Simulation summary

Calculations on O hopping along Si⁴⁺-O-Si⁴⁺ in amorphous SiO2, model D (across 40: Si-O-Si 142°) with HSE06 (CP2K, on relaxed structures) yield an energy change in the hop of -0.00432 eV and a migration barrier of 1.57 eV.